According to r2SCAN+rVV10, pyrochlore cadmium pyroantimonate has a bulk modulus B of 183 GPa.